First-principles data

Calculations on Ni2Pd7Te (No. 147) with DFT (PBEsol) (remark: the magnetic order is undecided) yield a total magnetic moment per atom of 0.2 Bohr magnetons per atom.

Calculations on VNiSi2 (No. 65) with r2SCAN meta-GGA yield a total magnetic moment per atom of 0.0 Bohr magnetons per atom.